DFT results

When Ga8O5(BO4)(BO3)3 (C2/m) is measured, the band gap is 4.46 eV (powder, sol-gel synthesis). When Ga8O5(BO4)(BO3)3 (Cm, No. 8) is calculated with r²SCAN, the calculated E_gap is 3.52 eV.